With RPBE on r2SCAN geometries, we obtain for one impact of a neutral 8 eV He atom on clean W(100) (incident along the normal, on a line that passes 1.46 Å from W at the top and 1.59 Å from W at the top, slab at 0 K, at the moment of the greatest force on the projectile) (remark: not checked against measurements; one trajectory, not a mean) a potential energy (relative to the slab at rest and the projectile far away) of 6.77 eV. Calculations on the gas-phase dissociative ionization e⁻ + As(OEt)3 → As(OEt)2 + OEt⁺ (rearranged) + 2 e⁻ with ωB97M-V//ωB97X-D3(BJ) (remark: not checked against measurements) yield a thermochemical threshold energy at 0 K of 9.53 eV. Calculations on an O atom (bonded to 2 In and 2 Ga at 1.88 to 2.40 Å) in amorphous In-Ga-Zn-O (In:Ga:Zn = 2:2:1) (pristine, quenched model 4) with r2SCAN with semicore states (remark: such values missed their lab check; a learned potential made the glass; the sign means little, as η is near 1) yield a quadrupole coupling C_Q of ¹⁷O of 1.36 MHz. Calculations on the hydrogen–zinc complex (H<sub>i</sub>–Zn<sub>In</sub>) in bixbyite In<sub>2</sub>O<sub>3</sub> [Ia-3] (charge +1, spin 1/2, on the In site with 6 O at a mean 2.19 Å, about C1 symmetry, nucleus: In with 6 O at 2.15 to 2.26 Å, 2.26 Å from the atom with the most spin) with PBEsol on HSE06 geometries (remark: the isotropic part lacks core polarization) yield an isotropic ¹¹⁵In hyperfine coupling a of -61.5 MHz and an axial ¹¹⁵In hyperfine coupling b (A∥ = a + 2b) of -1.55 MHz. Calculations on the 12 non-hydroxyl O atoms (those within 4 Å of the defect) at interstitial H (charge +1; as a hydroxyl; nearest metals In at 2.7 Å, In at 2.7 Å, In at 2.8 Å, In at 3.2 Å and Ga at 3.4 Å) in amorphous In-Ga-Zn-O (In:Ga:Zn = 2:1:1) with r²SCAN (remark: not checked against measurements; a learned potential made the glass; without the cell's charged background, about 0.2 eV higher per unit of positive charge) yield a mean initial-state O 1s binding-energy shift (relative to the same atoms without the defect) of 0.13 eV. With optB88-vdW//rev-vdW-DF2, we obtain for the loss of one O atom from adsorbed MoO<sub>2</sub>Br<sub>2</sub> to the Mo(110) surface, leaving MoOBr<sub>2</sub>* and O*, at an oxygen precoverage of 8.0 atoms per nm² (simulation cell of 1.12 nm² in the surface plane) (remark: this method puts whole depositions too far uphill; the layer rearranges into a higher form than its reference, and a lower one may exist; it may split as it lands) a reaction energy (each species adsorbed separately) of 0.02 eV. With r²SCAN, we obtain for an O atom (bonded to 2 In and 1 Ga; to 2 In, 1 Ga and 1 Zn without the defect; 1.80 Å from the defect) at interstitial H (charge +1; as a hydroxyl; nearest metals Zn at 2.5 Å, In at 2.6 Å, Ga at 3.0 Å, In at 3.0 Å and In at 3.2 Å) in InGaZnO<sub>4</sub> in the amorphous state (remark: such values missed their lab check; a learned potential made the glass; includes a lasting rearrangement of the glass; the sign means little, as η is near 1) a quadrupole coupling C_Q of ¹⁷O of 3.66 MHz and a field-gradient asymmetry η of 0.91. With optB88-vdW//rev-vdW-DF2, we obtain for the reaction RuCp2(g) + 25 O3(g) → Ru(s) + 10 CO2(g) + 25 O2(g) + 5 H2O(g) (remark: this method missed its lab check, putting depositions too far uphill) an electronic reaction energy of -86.98 eV, a reaction free energy with each gas at 1 bar (200 °C) of -96.23 eV, a reaction free energy with each gas at 1 bar (300 °C) of -98.27 eV and a reaction free energy with each gas at 1 bar (400 °C) of -100.25 eV.